Relaxed structures from a DFT study of interstitial C near the interface of SiO2 on 4H-SiC(11-20)

They can include metastable forms and reference structures, such as a clean host or a free molecule. Learned potentials proposed many of the starting structures, and made any amorphous part.

A periodic cell (C161H8O114Si212), relaxed in HSE06:
495
Lattice="10.6618 10.0772 0 -10.6618 10.0772 0 0.455 0.5969 26.1351" pbc="T T T"
C -2.554 12.183 0.541
C 8.106 12.187 0.545
C -4.225 9.512 0.614
C 6.424 9.516 0.627
Si -7.854 10.224 0.63
C -7.83 12.149 0.597
C 2.83 12.16 0.599
Si 4.58 5.179 0.747
C -6.108 7.073 0.663
C 4.557 7.059 0.682
Si -4.316 7.614 0.678
Si 6.347 7.616 0.682
C 1.105 9.569 0.734
Si 2.836 10.245 0.654
Si -2.521 10.276 0.725
Si 8.124 10.283 0.734
Si 4.573 15.261 0.738
Si 1.03 2.629 0.781
C 0.94 4.526 0.797
C -4.325 4.591 0.842
Si -0.739 5.329 0.824
C -0.619 7.194 0.765
C -9.577 9.511 0.759
Si 1.026 12.731 0.785
Si -4.325 12.795 0.786
Si 6.333 12.799 0.788
C 0.944 14.62 0.803
C -4.32 14.665 0.844
Si -0.735 15.43 0.807
C -0.608 17.299 0.754
Si 1.156 7.691 0.898
Si 1.179 17.745 0.905
Si -1.634 12.798 2.147
Si 0.133 0.167 2.233
Si -1.64 2.719 2.155
C -3.389 7.102 2.236
C 7.277 7.103 2.236
C -6.977 9.613 2.2
C 3.693 9.618 2.224
C -1.63 9.651 2.242
C 9.022 9.655 2.245
Si -5.201 10.221 2.167
Si 0.147 10.241 2.225
Si 5.461 10.222 2.179
Si -6.961 12.74 2.197
Si 3.701 12.746 2.199
Si -1.609 17.847 2.247
C 0.124 2.051 2.271
C 3.685 4.549 2.259
C -1.635 4.607 2.296
Si -3.41 5.218 2.329
Si 1.914 5.167 2.298
Si -6.936 7.71 2.256
Si 3.726 7.716 2.263
Si -1.617 7.765 2.252
C -5.197 12.109 2.27
C 0.131 12.125 2.272
C 5.465 12.111 2.272
C 3.689 14.629 2.258
C -1.628 14.691 2.285
Si 1.918 15.242 2.307
Si -3.405 15.296 2.328
C 1.98 7.051 2.372
C 1.991 17.11 2.386
C -4.296 9.613 3.73
C 6.366 9.612 3.738
C -7.865 12.133 3.747
C -2.523 12.161 3.727
C 8.136 12.159 3.733
Si 1.017 2.678 3.801
C -4.31 4.568 3.829
C 1.022 4.563 3.827
Si -0.747 5.209 3.823
Si 4.583 5.196 3.795
C -6.044 7.097 3.782
C -0.742 7.111 3.795
C 4.616 7.096 3.785
Si -4.278 7.729 3.776
Si 1.038 7.721 3.836
Si 6.385 7.728 3.776
C -9.627 9.607 3.77
C 1.032 9.608 3.773
Si -7.854 10.241 3.753
Si 2.808 10.242 3.764
Si -2.524 10.268 3.767
Si 8.134 10.268 3.772
C 2.798 12.134 3.75
Si -4.305 12.755 3.791
Si 1.018 12.752 3.804
Si 6.354 12.755 3.794
C -4.308 14.645 3.826
C 1.022 14.635 3.83
Si -0.745 15.287 3.818
Si 4.583 15.275 3.794
C -0.739 17.189 3.792
Si 1.042 17.795 3.833
Si 0.139 0.167 5.312
C 0.132 2.057 5.33
Si -1.642 2.69 5.3
C -1.639 4.577 5.342
C 3.692 4.57 5.326
Si -3.414 5.205 5.346
Si 1.919 5.201 5.346
C -3.402 7.101 5.317
C 7.26 7.101 5.317
Si -6.957 7.721 5.312
Si -1.633 7.731 5.325
Si 3.705 7.722 5.316
C -6.967 9.61 5.294
C -1.643 9.622 5.306
C 3.694 9.61 5.303
C 9.021 9.622 5.308
Si -5.192 10.242 5.287
Si 0.137 10.243 5.314
Si 5.469 10.241 5.293
C -5.195 12.134 5.32
C 0.131 12.133 5.332
C 5.466 12.133 5.323
Si -6.973 12.757 5.297
Si -1.641 12.768 5.297
Si 3.689 12.758 5.299
C 3.692 14.648 5.325
C -1.639 14.654 5.339
Si -3.414 15.282 5.345
Si 1.918 15.278 5.347
Si -1.632 17.808 5.323
C 1.929 7.096 5.353
C 1.929 17.173 5.354
C -6.071 7.099 6.844
C 4.591 7.098 6.847
Si -4.298 7.726 6.847
Si 6.364 7.725 6.848
C -4.306 9.614 6.832
C 6.356 9.614 6.836
Si -7.859 10.243 6.837
Si -2.531 10.248 6.843
Si 2.802 10.243 6.842
Si 8.131 10.248 6.844
C -7.864 12.137 6.834
C -2.533 12.142 6.839
C 2.798 12.137 6.837
C 8.129 12.141 6.841
Si 1.021 2.684 6.865
C -4.305 4.573 6.872
C 1.027 4.573 6.876
Si -0.746 5.208 6.868
Si 4.584 5.203 6.859
C -0.741 7.104 6.858
Si 1.034 7.726 6.873
C -9.636 9.614 6.851
C 1.025 9.614 6.853
Si -4.309 12.762 6.857
Si 1.021 12.761 6.867
Si 6.352 12.761 6.859
C 1.027 14.65 6.876
C -4.305 14.65 6.871
Si -0.747 15.285 6.866
Si 4.584 15.281 6.859
C -0.741 17.181 6.857
Si 1.034 17.803 6.872
C 0.128 2.064 8.405
Si -1.646 2.689 8.386
C -1.637 4.577 8.395
C 3.693 4.572 8.392
Si -3.412 5.207 8.399
Si 1.92 5.206 8.406
C -3.406 7.102 8.38
C 1.925 7.101 8.401
C 7.256 7.102 8.382
Si -6.962 7.723 8.375
Si -1.633 7.729 8.389
Si 3.7 7.723 8.378
C -6.974 9.612 8.374
C -1.644 9.617 8.38
C 3.688 9.612 8.379
C 9.018 9.617 8.381
Si -5.199 10.245 8.374
Si 0.131 10.248 8.39
Si 5.463 10.244 8.378
C -5.201 12.139 8.392
C 0.128 12.141 8.406
C 5.461 12.138 8.394
Si -6.978 12.761 8.374
Si -1.646 12.766 8.384
Si 3.684 12.761 8.376
C 3.693 14.65 8.392
C -1.638 14.654 8.393
Si -3.412 15.284 8.398
Si 1.919 15.283 8.406
C 1.925 17.179 8.4
Si -1.633 17.805 8.388
Si 0.132 20.325 8.389
Si 1.015 2.689 9.948
C -4.3 4.575 9.934
C 1.032 4.576 9.942
Si -0.742 5.209 9.923
Si 4.588 5.203 9.926
C -6.066 7.097 9.896
C -0.735 7.103 9.919
C 4.596 7.097 9.9
Si -4.292 7.727 9.911
Si 1.036 7.729 9.931
Si 6.369 7.727 9.913
C -9.647 9.621 9.927
C -4.313 9.617 9.912
C 1.015 9.621 9.929
C 6.348 9.617 9.916
Si -7.869 10.242 9.912
Si -2.537 10.247 9.914
Si 2.793 10.242 9.916
Si 8.124 10.247 9.915
C -7.874 12.134 9.899
C -2.542 12.142 9.919
C 2.788 12.134 9.901
C 8.12 12.142 9.922
Si -4.316 12.764 9.934
Si 1.015 12.766 9.949
Si 6.345 12.764 9.936
C -4.3 14.652 9.933
C 1.031 14.653 9.942
Si -0.742 15.286 9.921
Si 4.587 15.28 9.925
C -0.735 17.181 9.919
Si 1.035 17.807 9.929
C -3.378 7.105 11.436
C 7.283 7.105 11.439
Si -6.955 7.713 11.421
Si 3.707 7.713 11.427
C -6.983 9.603 11.447
C -1.653 9.622 11.447
C 9.008 9.623 11.448
Si -5.219 10.252 11.446
Si -6.993 12.758 11.429
Si 3.669 12.757 11.43
C 0.111 2.081 11.506
Si -1.659 2.692 11.459
C -1.626 4.579 11.452
C 3.698 4.563 11.458
Si -3.403 5.208 11.462
Si 1.932 5.211 11.475
C 1.933 7.104 11.458
Si -1.608 7.736 11.454
C 3.679 9.603 11.452
Si 0.121 10.259 11.469
Si 5.443 10.252 11.45
C -5.218 12.144 11.474
C 5.444 12.144 11.476
C 0.111 12.158 11.507
Si -1.659 12.769 11.456
C 3.697 14.639 11.456
C -1.627 14.656 11.451
Si -3.403 15.285 11.462
Si 1.932 15.287 11.474
C 1.932 17.181 11.454
Si -1.609 17.813 11.454
Si 0.121 20.337 11.467
C -6.009 7.036 12.888
C 4.652 7.037 12.895
Si -4.277 7.741 12.943
Si 6.385 7.741 12.948
C -7.929 12.114 12.904
C 2.733 12.112 12.906
C -4.283 4.571 13.012
C 1.081 4.624 13.045
Si -0.711 5.233 12.964
Si 4.599 5.16 13
C -0.705 7.115 12.996
Si 1.076 7.745 13.008
C -4.357 9.632 12.976
C 0.999 9.621 13.002
C 6.304 9.631 12.981
Si -7.897 10.235 12.978
Si -2.579 10.228 12.976
Si 2.765 10.233 12.984
Si 8.083 10.228 12.979
C -2.579 12.125 12.983
C 8.084 12.125 12.989
Si -4.333 12.766 13.029
Si 6.329 12.765 13.031
C -4.283 14.649 13.013
C 1.081 14.7 13.043
Si 4.598 15.237 12.997
Si -0.71 15.31 12.962
C -0.705 17.192 12.994
Si 1.075 17.823 13.002
C 0.999 19.699 12.998
Si 1.016 2.726 13.055
Si 1.016 12.802 13.057
Si -1.685 2.735 14.435
Si -6.805 7.687 14.381
Si 3.861 7.686 14.391
Si -7.094 12.675 14.425
Si 3.568 12.675 14.426
Si -1.686 12.812 14.427
C -1.627 4.614 14.47
Si -3.379 5.304 14.489
C -3.401 7.164 14.488
C 2.078 7.212 14.529
C 7.263 7.164 14.495
Si -1.642 7.704 14.516
C -6.948 9.529 14.471
C 3.714 9.528 14.481
C -1.676 9.56 14.456
C 8.988 9.559 14.456
Si 0.033 10.22 14.499
Si 10.695 10.223 14.496
C -1.626 14.691 14.467
Si -3.377 15.381 14.489
C 2.076 17.289 14.52
Si -1.639 17.78 14.517
C 0.06 2.044 14.582
C 3.724 4.501 14.58
Si 1.993 5.331 14.59
Si -5.219 10.227 14.561
Si 5.444 10.226 14.569
C -5.307 12.123 14.555
C 0.057 12.118 14.583
C 5.355 12.123 14.557
C 3.723 14.578 14.577
Si 1.992 15.408 14.588
H -2.169 9.937 15.359
H 8.496 9.936 15.36
H -7.786 12.163 15.623
H 2.875 12.167 15.625
O -5.908 7.273 15.715
O 4.761 7.273 15.726
O -4.236 5.014 15.848
O 0.96 5.068 15.815
O -0.965 6.927 15.84
O -7.605 9.487 15.777
O -4.466 9.473 15.813
O 0.56 9.469 15.849
O 3.058 9.484 15.787
O 6.201 9.472 15.82
O -4.233 15.088 15.848
O 0.961 15.14 15.814
O -0.962 17 15.839
O 0.561 19.552 15.845
Si -0.646 5.321 15.901
O -2.214 12.422 15.945
O -5.19 12.772 15.851
O 5.473 12.774 15.852
Si -0.645 15.393 15.901
Si 1.783 18.497 15.941
O 0.341 2.443 15.966
Si -4.375 7.829 15.95
Si 6.295 7.828 15.964
Si 1.784 8.416 15.955
O 8.463 12.421 15.959
O 0.328 12.514 15.971
Si -5.674 14.359 15.979
Si 4.985 14.361 15.977
Si -0.964 2.817 16.929
Si -0.985 12.886 16.924
O -1.055 4.433 17.204
O -1.059 14.503 17.202
O 1.654 17.711 17.332
O 4.356 4.603 17.415
O -3.743 7.501 17.407
O 6.935 7.503 17.423
O 1.658 7.636 17.353
O 4.342 14.678 17.408
O -0.945 2.087 18.333
O -1.002 12.139 18.318
Si -3.543 8.123 18.898
Si 7.145 8.126 18.916
Si 1.691 17.902 18.93
Si 1.693 7.82 18.955
O -2.105 8.872 18.981
O 8.575 8.894 18.987
Si -6.129 14.381 18.983
Si 4.509 14.38 18.978
O -4.845 9.056 19.135
O -7.406 8.086 19.229
O 5.827 9.036 19.15
O 3.255 8.094 19.254
O 0.57 8.921 19.346
O -6.693 12.927 19.307
O 3.915 12.943 19.313
O 0.587 19.019 19.326
O -4.57 14.424 19.37
O 6.071 14.388 19.355
O -6.94 10.471 19.628
O 3.755 10.482 19.631
O 1.374 6.497 19.84
O 3.72 15.467 19.846
O 1.354 16.576 19.799
Si -1.34 2.139 19.894
O 3.721 5.366 19.86
Si -6.285 9.046 19.86
Si 4.388 9.049 19.875
Si -1.37 12.201 19.885
Si -0.879 9.216 20.002
Si -0.855 19.31 20.001
O -3.537 7.056 20.097
O 7.194 7.08 20.138
O -2.916 12.558 20.124
O 7.769 12.558 20.097
O 1.701 2.002 20.272
Si -7.37 11.848 20.263
Si 3.278 11.841 20.273
O 1.683 12.046 20.274
O -1.024 10.749 20.45
O 9.668 10.764 20.456
Si -3.801 13.792 20.645
Si 6.852 13.762 20.625
O -0.497 3.225 20.736
O -0.511 13.303 20.684
Si 2.431 15.817 20.749
Si 2.454 5.732 20.785
Si 0.985 3.004 21.316
O -2.973 4.87 21.313
Si 0.965 13.085 21.282
O 1.738 14.497 21.333
O -2.938 14.956 21.336
O 1.749 4.421 21.391
O -0.991 8.411 21.389
O -6.095 8.663 21.417
O 4.579 8.673 21.433
O -0.936 18.518 21.398
Si -3.58 6.34 21.542
Si -3.491 16.445 21.587
O 5.817 13.274 21.736
O -6.947 11.882 21.818
O 3.704 11.874 21.826
O -4.853 13.325 21.754
O 3.017 6.626 22.017
O 2.951 16.726 21.99
O -5.098 6.333 22.109
O 5.655 6.39 22.164
Si -6.309 7.374 22.37
Si 4.401 7.387 22.395
O -2.691 7.032 22.687
Si -5.664 12.305 22.679
Si 4.996 12.279 22.683
O -2.55 17.1 22.723
O 1.012 2.335 22.798
Si -1.758 8.331 22.797
O 0.974 12.462 22.769
Si -1.671 18.447 22.826
O -4.767 11.023 23.012
O 5.897 11.002 23.028
O -2.675 9.601 23.155
O 7.996 9.59 23.156
O -6.286 7.874 23.904
O 4.4 7.889 23.928
Si 7.199 10.749 23.949
Si -3.476 10.758 23.94
O -0.669 8.112 23.972
O -2.579 12.107 23.964
O 8.086 12.107 23.954
O -6.123 13.001 24.049
O 4.553 13.004 24.044
O -0.53 18.363 23.979
O -0.617 3.776 24.083
O -0.635 13.872 24.063
Si 0.863 3.144 24.184
Si 0.848 13.235 24.173
O 2.227 4.029 24.371
O 2.229 14.095 24.366
O -3.062 4.557 24.468
O 1.605 10.479 24.46
O -3.073 14.637 24.471
Si -2.011 3.301 24.778
Si -2.013 13.387 24.774
Si 3.643 3.67 25.144
Si 3.645 13.741 25.136
Si -6.704 8.338 25.384
Si 3.986 8.343 25.409
Si -0.418 8.846 25.374
C 1.083 9.988 25.433
O -4.164 10.465 25.402
O 6.509 10.484 25.414
Si -0.354 19.053 25.421
Si -2.888 5.78 25.542
O -3.2 7.401 25.494
O 7.449 7.404 25.491
O -6.785 9.976 25.494
Si -2.89 15.864 25.539
O 0.772 2.45 25.648
O 4.321 5.092 25.564
O 3.97 9.967 25.576
O -1.445 10.103 25.556
O 9.16 10.11 25.551
O 4.32 15.167 25.557
O 0.974 20.025 25.552
O -1.282 5.627 25.725
O 2.466 7.787 25.712
O 0.708 12.604 25.669
O -1.283 15.721 25.713
O 2.473 17.814 25.723
H -4.644 12.961 25.755
H 6.017 12.965 25.756
H 1.907 5.527 26.057
H 1.924 15.611 26.065

A periodic cell (C161H8O114Si212, charge -1, net moment 1 μB), relaxed in HSE06:
495
Lattice="10.6618 10.0772 0 -10.6618 10.0772 0 0.455 0.5969 26.1351" pbc="T T T"
C 8.103 12.179 0.548
C 6.422 9.498 0.617
Si -7.875 10.217 0.635
C -7.843 12.145 0.6
C -2.592 12.145 0.563
Si 4.589 5.175 0.727
C -6.131 7.049 0.663
C 4.565 7.06 0.664
C -0.623 7.224 0.736
Si -4.336 7.592 0.691
Si 6.363 7.591 0.666
C -4.286 9.481 0.652
C 1.096 9.596 0.749
Si 2.82 10.233 0.676
Si -2.574 10.254 0.723
Si 8.118 10.274 0.729
C 2.834 12.13 0.651
Si 4.537 15.226 0.718
C -0.617 17.28 0.749
Si 1.02 2.632 0.781
C 0.929 4.529 0.787
C -4.345 4.578 0.836
Si -0.744 5.356 0.801
C -9.593 9.499 0.765
Si -4.339 12.773 0.792
Si 1.025 12.756 0.848
Si 6.327 12.786 0.794
C -4.308 14.646 0.825
C 0.977 14.637 0.832
Si -0.712 15.402 0.794
Si 1.152 7.734 0.854
Si 1.17 17.73 0.905
Si -1.642 2.721 2.149
Si -1.635 12.781 2.146
Si 0.122 0.162 2.234
C 3.684 4.551 2.246
C -3.391 7.09 2.239
C 7.274 7.092 2.236
Si -1.613 7.769 2.234
C -6.998 9.606 2.207
C 3.694 9.604 2.231
C 9.013 9.646 2.244
C -1.637 9.653 2.23
Si -5.226 10.212 2.181
Si 5.458 10.21 2.176
Si 0.148 10.274 2.238
Si -6.971 12.741 2.196
Si 3.7 12.73 2.219
Si -1.614 17.833 2.242
C 0.118 2.048 2.272
C -1.638 4.611 2.282
Si -3.418 5.21 2.321
Si 1.909 5.178 2.281
C 1.969 7.058 2.347
Si -6.946 7.702 2.257
Si 3.721 7.707 2.252
C -5.216 12.102 2.282
C 5.468 12.099 2.285
C 3.691 14.616 2.271
C -1.626 14.682 2.275
Si 1.928 15.244 2.324
Si -3.402 15.283 2.315
C 0.129 12.149 2.35
C 1.986 17.112 2.396
C -4.303 9.608 3.736
C 6.365 9.605 3.739
C -7.873 12.132 3.749
C -2.531 12.157 3.736
C 8.137 12.157 3.734
Si 1.012 2.68 3.798
C -4.309 4.561 3.83
C 1.02 4.564 3.817
Si -0.751 5.212 3.811
Si 4.581 5.192 3.784
C -6.046 7.093 3.784
C -0.744 7.111 3.786
C 4.612 7.089 3.781
Si -4.279 7.724 3.772
Si 1.037 7.723 3.819
Si 6.381 7.72 3.77
C -9.638 9.606 3.776
C 1.028 9.608 3.786
Si -7.866 10.239 3.754
Si 2.804 10.237 3.768
Si -2.529 10.266 3.758
Si 8.13 10.263 3.77
C 2.799 12.129 3.775
Si -4.311 12.749 3.792
Si 6.355 12.749 3.798
Si 1.018 12.757 3.844
C -4.311 14.64 3.821
C 1.025 14.64 3.848
Si -0.745 15.279 3.812
Si 4.584 15.269 3.794
C -0.743 17.184 3.793
Si 1.037 17.794 3.837
Si 0.133 0.167 5.313
C 0.129 2.058 5.331
Si -1.643 2.69 5.297
C -1.639 4.576 5.338
C 3.689 4.568 5.321
Si -3.414 5.204 5.343
Si 1.916 5.201 5.336
C -3.403 7.099 5.318
C 1.926 7.095 5.346
C 7.257 7.097 5.317
Si -6.958 7.72 5.312
Si -1.633 7.731 5.316
Si 3.702 7.718 5.31
C -6.972 9.61 5.296
C -1.646 9.621 5.304
C 3.693 9.606 5.308
C 9.017 9.62 5.309
Si -5.195 10.239 5.288
Si 0.136 10.243 5.319
Si 5.467 10.237 5.292
C -5.2 12.131 5.325
C 5.468 12.13 5.331
Si -6.977 12.755 5.295
Si -1.644 12.763 5.299
Si 3.69 12.755 5.309
C 3.693 14.647 5.333
C -1.641 14.652 5.338
Si -3.416 15.278 5.338
Si -1.635 17.805 5.32
C 0.128 12.132 5.364
Si 1.919 15.28 5.356
C 1.928 17.176 5.361
C -6.071 7.099 6.847
C 4.589 7.096 6.845
Si -4.298 7.725 6.845
Si 6.363 7.723 6.845
C -4.308 9.613 6.835
C 6.355 9.611 6.838
Si -7.862 10.243 6.836
Si -2.533 10.248 6.839
Si 2.801 10.241 6.844
Si 8.129 10.247 6.843
C -7.867 12.136 6.836
C -2.537 12.141 6.844
C 2.798 12.136 6.849
C 8.129 12.14 6.843
Si 1.02 2.685 6.863
C -4.304 4.573 6.874
C 1.027 4.573 6.872
Si -0.747 5.208 6.862
Si 4.582 5.202 6.853
C -0.742 7.104 6.854
Si 1.034 7.725 6.866
C -9.639 9.615 6.854
C 1.024 9.612 6.86
Si -4.312 12.76 6.857
Si 1.02 12.761 6.882
Si 6.353 12.76 6.861
C -4.307 14.649 6.87
C 1.027 14.65 6.886
Si -0.748 15.283 6.864
Si 4.584 15.281 6.86
C -0.743 17.18 6.858
Si 1.032 17.803 6.874
C 0.128 2.065 8.406
Si -1.646 2.689 8.384
C -1.637 4.577 8.393
C 3.692 4.572 8.39
Si -3.411 5.208 8.397
Si 1.919 5.206 8.401
C -3.406 7.102 8.381
C 1.924 7.101 8.398
C 7.255 7.101 8.382
Si -6.962 7.724 8.375
Si -1.632 7.729 8.384
Si 3.699 7.722 8.374
C -6.975 9.612 8.376
C -1.645 9.617 8.38
C 3.688 9.611 8.382
C 9.017 9.617 8.382
Si -5.2 10.245 8.374
Si 0.131 10.248 8.392
Si 5.463 10.244 8.377
C -5.203 12.139 8.395
C 0.127 12.141 8.419
C 5.461 12.138 8.398
Si -6.98 12.761 8.373
Si -1.648 12.765 8.385
Si 3.684 12.761 8.381
C -1.638 14.654 8.394
C 3.694 14.65 8.397
Si -3.413 15.284 8.395
Si 1.919 15.284 8.41
C 1.924 17.18 8.404
Si -1.634 17.805 8.387
Si 0.13 20.326 8.389
Si 1.014 2.69 9.946
C -4.299 4.576 9.935
C 1.032 4.577 9.94
Si -0.742 5.21 9.919
Si 4.587 5.204 9.923
C -6.066 7.098 9.899
C -0.735 7.104 9.917
C 4.596 7.097 9.898
Si -4.292 7.728 9.91
Si 1.036 7.73 9.928
Si 6.369 7.727 9.912
C -9.647 9.623 9.929
C -4.314 9.618 9.914
C 1.015 9.621 9.932
C 6.348 9.617 9.917
Si -7.87 10.243 9.911
Si -2.538 10.248 9.912
Si 2.793 10.242 9.916
Si 8.124 10.248 9.915
C -7.875 12.135 9.901
C -2.543 12.143 9.922
C 2.788 12.135 9.907
C 8.121 12.143 9.923
Si -4.318 12.765 9.934
Si 6.346 12.765 9.937
C -4.3 14.653 9.933
C 1.032 14.655 9.947
Si -0.743 15.287 9.92
Si 4.588 15.282 9.926
C -0.735 17.182 9.92
Si 1.035 17.808 9.931
Si 1.014 12.767 9.955
C -3.378 7.106 11.437
C 7.284 7.107 11.44
Si -6.954 7.715 11.424
Si 3.707 7.715 11.423
C -6.982 9.605 11.448
C -1.653 9.624 11.447
C 9.008 9.625 11.449
Si -5.219 10.254 11.446
Si 5.443 10.253 11.449
Si -6.993 12.759 11.428
Si 3.669 12.759 11.433
C 0.111 2.083 11.506
Si -1.659 2.693 11.458
C -1.626 4.581 11.451
C 3.698 4.564 11.457
Si -3.402 5.21 11.461
Si 1.932 5.212 11.471
C 1.933 7.105 11.456
Si -1.608 7.737 11.452
C 3.68 9.605 11.453
Si 0.121 10.26 11.469
C -5.218 12.146 11.476
C 5.445 12.145 11.478
C 0.11 12.159 11.512
Si -1.66 12.77 11.455
C 3.698 14.641 11.46
C -1.626 14.658 11.451
Si -3.403 15.287 11.46
Si 1.932 15.29 11.477
C 1.933 17.184 11.458
Si -1.609 17.815 11.455
Si 0.121 20.338 11.466
C -6.008 7.039 12.892
C 4.652 7.039 12.893
Si -4.275 7.744 12.944
Si 6.385 7.743 12.949
C -7.928 12.116 12.905
C 2.733 12.115 12.909
C -4.282 4.573 13.014
C 1.082 4.625 13.042
Si -0.71 5.235 12.962
Si 4.599 5.162 12.998
C -0.705 7.117 12.993
Si 1.076 7.747 13.004
C -4.356 9.634 12.976
C 0.999 9.623 13.001
C 6.304 9.634 12.981
Si -7.895 10.237 12.977
Si -2.578 10.231 12.975
Si 2.764 10.236 12.984
Si 8.083 10.23 12.979
C -2.581 12.128 12.982
C 8.084 12.128 12.99
Si -4.333 12.769 13.029
Si 6.33 12.767 13.031
C -4.282 14.652 13.012
C 1.083 14.704 13.047
Si 4.599 15.239 13.001
Si -0.709 15.313 12.962
C -0.705 17.195 12.997
Si 1.077 17.826 13.005
C 1.001 19.702 12.998
Si 1.017 2.728 13.051
Si 1.016 12.805 13.057
Si -1.683 2.737 14.434
Si -6.8 7.691 14.387
Si 3.858 7.689 14.386
Si -7.093 12.679 14.425
Si 3.569 12.679 14.429
Si -1.686 12.815 14.422
C -1.626 4.617 14.468
Si -3.377 5.308 14.489
C -3.399 7.167 14.489
C 2.077 7.213 14.523
C 7.261 7.169 14.498
Si -1.64 7.707 14.514
C -6.945 9.534 14.471
C 3.712 9.53 14.479
C -1.675 9.562 14.455
C 8.988 9.562 14.457
Si 0.034 10.223 14.498
Si 10.695 10.227 14.493
C -1.625 14.695 14.465
Si -3.376 15.385 14.488
C 2.08 17.295 14.525
Si -1.64 17.783 14.519
C 0.062 2.047 14.577
C 3.725 4.504 14.58
Si 1.994 5.334 14.586
Si -5.216 10.231 14.562
Si 5.442 10.229 14.566
C -5.306 12.128 14.557
C 0.058 12.121 14.579
C 5.356 12.126 14.556
C 3.725 14.582 14.583
Si 1.993 15.413 14.593
H -2.167 9.939 15.358
H 8.498 9.941 15.361
H -7.785 12.168 15.624
H 2.879 12.169 15.629
O -5.9 7.282 15.722
O 4.755 7.275 15.72
O -4.233 5.018 15.848
O 0.962 5.069 15.812
O -0.962 6.929 15.836
O -7.602 9.498 15.776
O -4.46 9.478 15.813
O 0.561 9.472 15.847
O 3.057 9.483 15.787
O 6.197 9.478 15.818
O -4.23 15.091 15.847
O 0.96 15.148 15.818
O -0.965 17.003 15.842
O 0.562 19.56 15.843
Si -0.643 5.323 15.899
O -2.215 12.425 15.936
O -5.192 12.776 15.854
O 5.479 12.776 15.85
Si -0.646 15.395 15.903
Si 1.787 18.508 15.944
O 0.347 2.446 15.959
Si -4.364 7.835 15.957
Si 6.286 7.834 15.967
Si 1.782 8.414 15.953
O 8.47 12.423 15.96
O 0.327 12.522 15.963
Si -5.673 14.365 15.982
Si 4.989 14.362 15.982
Si -0.954 2.817 16.926
Si -0.986 12.886 16.919
O -1.05 4.434 17.202
O -1.064 14.503 17.199
O 1.649 7.623 17.342
O 1.664 17.738 17.341
O 4.365 4.62 17.418
O -3.715 7.511 17.408
O 6.899 7.518 17.436
O 4.356 14.679 17.417
O -0.92 2.085 18.327
O -1.006 12.122 18.298
Si 1.704 7.791 18.947
Si -3.511 8.146 18.899
Si 7.105 8.144 18.93
Si 1.691 17.941 18.939
O -2.085 8.92 18.968
O 8.551 8.884 18.995
Si -6.144 14.364 18.985
Si 4.542 14.362 18.985
O -4.832 9.056 19.113
O -7.401 8.112 19.243
O 3.274 8.05 19.219
O 5.801 9.082 19.165
O 4.203 12.829 19.271
O -6.814 12.949 19.268
O 0.572 19.056 19.315
O 0.587 8.889 19.354
O -4.589 14.317 19.374
O 6.086 14.54 19.401
O -6.894 10.496 19.628
O 3.604 10.437 19.67
O 1.39 6.461 19.824
O 3.613 15.332 19.848
O 1.346 16.624 19.804
Si -1.357 2.152 19.879
O 3.76 5.37 19.885
Si -6.26 9.062 19.86
Si 4.348 9.05 19.877
Si -1.325 12.213 19.879
Si -0.856 9.233 20.002
O 7.757 12.618 20.023
Si -0.875 19.319 20
O -3.479 7.101 20.117
O 7.136 7.078 20.133
O 1.804 12.351 20.121
O -2.881 12.52 20.133
Si 3.333 11.892 20.238
O 1.654 1.935 20.283
Si -7.407 11.848 20.255
O -0.928 10.771 20.439
O 9.603 10.77 20.451
O -0.488 13.355 20.62
Si 6.87 13.817 20.621
O -0.509 3.219 20.738
Si -3.794 13.729 20.657
Si 2.464 5.706 20.785
Si 2.394 15.843 20.773
Si 0.971 2.975 21.317
O -2.917 4.892 21.314
Si 0.984 13.175 21.267
O -2.973 14.939 21.317
O 1.764 4.378 21.361
O -1.019 8.435 21.384
O -6.048 8.688 21.412
O 4.553 8.651 21.425
O -0.932 18.523 21.394
O 1.622 14.639 21.463
Si -3.529 6.359 21.551
Si -3.517 16.427 21.579
O -6.991 11.925 21.807
O 3.754 11.914 21.793
O -4.812 13.217 21.774
O 5.873 13.303 21.753
O 3 6.603 22.027
O 2.996 16.775 21.954
O -5.056 6.358 22.1
O 5.638 6.372 22.176
Si -6.27 7.398 22.364
Si 4.385 7.373 22.397
O 1.052 12.354 22.604
O -2.636 7.008 22.716
Si -5.693 12.249 22.694
Si 5.033 12.296 22.679
O -2.553 17.085 22.694
O 0.99 2.323 22.804
Si -1.763 8.353 22.808
Si -1.673 18.429 22.82
O 5.918 10.995 22.991
O -2.771 9.563 23.129
O -4.92 10.897 23.051
O 7.994 9.57 23.155
O -6.277 7.879 23.904
O 4.398 7.897 23.92
Si 7.196 10.733 23.941
O -0.646 8.202 23.957
Si -3.607 10.659 23.974
O -2.833 12.057 24.02
O 8.089 12.089 23.964
O -6.135 12.989 24.046
O -0.63 13.348 24.006
O -0.535 18.346 23.975
O -0.627 3.772 24.088
O 4.635 12.983 24.07
Si 0.851 3.137 24.189
Si 0.874 12.615 24.241
O 2.219 4.017 24.367
O 2.189 13.692 24.416
O -3.074 4.542 24.468
O 1.256 10.937 24.484
O -2.992 14.582 24.453
Si -2.021 3.292 24.782
Si -2.025 13.245 24.768
Si 3.636 3.659 25.143
Si 3.624 13.628 25.15
Si -6.715 8.333 25.384
Si 3.976 8.354 25.399
Si -0.427 8.951 25.368
O -4.282 10.35 25.44
O 6.495 10.452 25.4
Si -0.361 19.036 25.42
Si -2.904 5.772 25.537
O -3.233 7.388 25.496
O 7.501 7.355 25.502
O -6.834 9.967 25.492
O -1.64 10.044 25.514
O 3.916 9.982 25.549
C 0.94 10.146 25.516
O 9.153 10.096 25.548
Si -2.828 15.803 25.525
O 4.318 5.081 25.553
O 4.251 15.104 25.563
O 0.961 20.016 25.557
O 0.763 2.443 25.652
O -1.298 5.631 25.716
O 2.475 7.773 25.701
O -1.212 15.648 25.672
O 2.462 17.804 25.72
H -4.677 12.942 25.772
H 6.02 12.93 25.768
O 0.535 12.678 25.908
H 1.905 5.527 26.049
H 1.954 15.584 26.074
